Simulation summary

Ti2Ac2As2O3 (I4/mmm, no. 139) by PBEsol, fully quasi-harmonic => average linear CTE at 300 K from full quasi-harmonic PBEsol calculations 8.6 ×10⁻⁶ K⁻¹
HgTl2GeTe4 (I-42m, no. 121) by GGA-PBEsol => average linear CTE at 300 K from full quasi-harmonic PBEsol calculations 36.6 ×10⁻⁶ K⁻¹, PBEsol percentage of the other modes' thermal expansion cancelled at 300 K by phonons that stiffen on expansion 1 %